DFT results

amorphous InGaZnO4 of low density (5.24 g/cm³), In atom (neighbours O at 2.13, 2.14, 2.19 and 2.26 Å; nearest metal Zn at 2.84 Å; 2.88 Å from the defect) with the most spin in its sphere at an O vacancy holding one H (charge 0; as H on metal; the missing O was bonded to 2 In and 1 Ga; nearest metals Ga at 2.0 Å, In at 2.3 Å, In at 2.9 Å, Ga at 3.0 Å and In at 3.5 Å) by LAK on r2SCAN geometries (remark: a learned potential made the glass; it may ionize in a larger cell; this form is never the stable one in HSE06) => net s spin on the atom (in its PAW sphere) 0.149 electrons, net p spin on the atom (in its PAW sphere) 0.077 electrons, net d spin on the atom (in its PAW sphere) 0.005 electrons